First-principles data

Pd3PtCu12 (P4/mmm, no. 123)
functional: r2SCAN
N(EF): 0.39 per eV per atom

La2Cu2Al (P4/mbm, no. 127)
functional: r2SCAN
N(EF): 0.68 per eV per atom